formula	system	theory	remark	result
β-Si3N4	Ir in an interstitial position (Ir_i), charge -2, spin 1/2, about C3h symmetry, nucleus: Si with 4 N at 1.71 to 1.74 Å, 3.98 Å from the atom with the most spin, mean of 6 alike	HSE06 hybrid DFT	this charge is never the stable one; the isotropic part lacks core polarization	principal ²⁹Si hyperfine value (smallest in size) 0.41 MHz; principal ²⁹Si hyperfine value (middle in size) 1.25 MHz; principal ²⁹Si hyperfine value (largest in size) 1.61 MHz
a-Y2Si2O7	reaction Y-O + NH3 → Y-NH2 + H-O of one molecule with one Y-O bond, on average for 3 bonds taken as representative	PBE0-D3(BJ) on r²SCAN+rVV10 geometries	the same calculation in r2SCAN+rVV10 missed its lab check on reaction energies; a learned potential made the glass; the search is unsure in glasses with a metal; at some sites the attacked bond doesn't fully break	reaction energy (from the free gas and the empty glass, negative if favourable) 1.56 eV
(2×1)-reconstructed silicon (100) surface with one fluorine atom bonded to each dimer atom	one impact of a neutral 5 eV F atom, normal incidence, aim point 0.1 Å from the highest-lying Si, line–atom distances 0.59 Å (F, 1.5 Å above top) and 0.10 Å (Si, at top), 0 K slab	r²SCAN molecular dynamics	one trajectory, not a mean	greatest depth of the F (below the host's highest atom, negative above it) -0.03 Å; closest approach of the projectile to any F atom 1.49 Å; closest approach of the projectile to any Si atom 1.39 Å
dangling bond on a Ge atom bonded to three O, with Cl added, near the interface of GeO2 on Ge(001)	in the amorphous GeO2, 3.6 Å away from interface 2	HSE06 hybrid DFT	one site in one model; the site was built around H, so may be tight; a lower structure may be missing; not checked against measurements	binding energy (positive if bound) relative to a free Cl atom (Fermi level at the VBM of Ge) 3.33 eV; binding energy (positive if bound) relative to a free Cl atom (Fermi level at the CBM of Ge) 3.31 eV